crystal & symmetry & system & method & vacuum work function [eV] \\
\hline
LiFeSi2 & Fm-3m & (110) surface, no spin & r²SCAN & 3.15 \\
TaCr2 & Fd-3m & (210) surface, no spin & r2SCAN+rVV10 & 4.23 \\
SmNiBC & P4/nmm & (001) surface, no spin & r²SCAN & 2.67 \\
tetragonal La$_3$Ag & No. 123 & (102) slab & r²SCAN & 2.99 \\